| Formula | Space group | System | Functional | Result |
|---|---|---|---|---|
| Ag2Al2STe3 | C2, #5 | (001) surface plane, outermost layer Te, subsurface Al, from the bulk band edges | r2SCAN+rVV10 | electron affinity 3.9 eV |
| tin(II) oxide carbodiimide | Pccn, #56 | N-on-Sn antisite, in equilibrium with the phases into which the crystal would decompose | r2SCAN with HSE06 band edges | formation energy with Fermi level in mid gap 2.19 eV |